the reaction Rh(hfac)* → Rh* + hfac* on Rh(111), hfac: hexafluoroacetylacetonate by rev-vdW-DF2 (remark: this method missed its lab check) → activation barrier from the adsorbed reactant 0.37 eV
aqueous SiH₃-Cl + H2O reaction (Si–Cl cleavage assisted by HF), 3 added explicit waters, c(etchant) = 1 mol/L, along the associative path by ωB97M-V/C-PCM//B3LYP-D4 (remark: this method missed its lab check) → Gibbs energy barrier at 25 °C (largest rise from the reactants or any minimum reached first) 36.0 kJ/mol, log10 of the Eyring rate per bond in s⁻¹ (25 °C, 1 mol/L of etchant) 6.5